DFT results

DFT-LDA run on sodium hydroxide [P4/nmm] (remark: doubtful: it relaxed to a cell whose proportions differ from the given one's by over 8%) finished: theoretical band gap = 3.9 eV
r2SCAN meta-GGA run on K2Ge2CS [P3m1], keeping the K2Sn2CS lattice finished: DOS within ~0.2 eV of E_F = 0.598 states/eV per atom